- MgCdSn2As4 (I-4), at 600 K: r2SCAN+rVV10 Λ<sub>median</sub> of heat-carrying phonons 93 nm, median velocity of the phonons responsible for heat conduction 2.1 km s⁻¹, median relaxation time τ of the heat carriers 40 ps
- SC16 gallium monoarsenide (#205), at 300 K: DFT (r2SCAN) force from third-order IFCs as % of that from second-order IFCs at classical thermal displacements 17, percent of heat-carrying phonon scattering due to four-phonon processes 6, tunnelling contribution as a percentage of thermal conductivity 2
- Zn<sub>2</sub>PdO<sub>4</sub> (#74), conduction electrons: r2SCAN + SOC (remark: The undoped crystal's own electrons and holes change the coefficient by 10 μV/K or more up to 10¹⁸ per cm³ at 300 K, up to 10¹⁹ at 600 K and up to 10²⁰ at 900 K, and the second set's often at heavier doping and lower temperature too. Those values hang on the gap, and on giving electrons and holes the same relaxation time. r2SCAN usually makes a gap too narrow. HSE06 gives these bands a gap of 1.53 eV) S at carrier concentration 1e+18 cm⁻³ and T = 300 K -416 μV/K, S at carrier concentration 1e+19 cm⁻³ and T = 300 K -252 μV/K, S at carrier concentration 1e+20 cm⁻³ and T = 300 K -148 μV/K, S at carrier concentration 1e+21 cm⁻³ and T = 300 K -69 μV/K
- Mg<sub>5</sub>TeSe<sub>4</sub> (#156): r2SCAN and r2SCAN+rVV10 optical permittivity ε<sub>opt</sub> 4.43, ε<sub>ion</sub> 2.48, index of refraction (n) 2.10, birefringence Δn 0.020, optical reflectivity at photon energies below E<sub>g</sub> 0.127, clamped-ion polarisability 34.9 Å³ per formula unit
- BaSrBi2O6 (P21), holes: r2SCAN + SOC (remark: The undoped crystal's own electrons and holes change the coefficient by 10 μV/K or more up to 10¹⁸ per cm³ at 600 K and up to 10¹⁹ at 900 K, and the second set's often at heavier doping and lower temperature too. Those values, of which some even have their sign reversed, hang on the gap, and on giving electrons and holes the same relaxation time. r2SCAN usually makes a gap too narrow. HSE06 gives these bands a gap of 1.00 eV) S at carrier concentration 1e+18 cm⁻³ and T = 300 K 645 μV/K, S at carrier concentration 1e+19 cm⁻³ and T = 300 K 446 μV/K, S at carrier concentration 1e+20 cm⁻³ and T = 300 K 249 μV/K, S at carrier concentration 1e+21 cm⁻³ and T = 300 K 78 μV/K
- K2P3 (Fmmm): r2SCAN+rVV10 average on-site force constant of K 32 N/m, average on-site force constant of P 159 N/m
- ordered HgTe<sub>0.75</sub>S<sub>0.25</sub> (#115), conduction electrons: HSE06 + SOC S at carrier concentration 1e+18 cm⁻³ and T = 300 K -104 μV/K, S at carrier concentration 1e+19 cm⁻³ and T = 300 K -54 μV/K
- ordered ZnTe<sub>0.5</sub>Se<sub>0.5</sub> (#160), at 600 K: r2SCAN+rVV10 phonon frequency below which 50% of the heat is carried for a grain size of 100 nm 51 cm^-1, phonon frequency below which 90% of the heat is carried for a grain size of 100 nm 97 cm^-1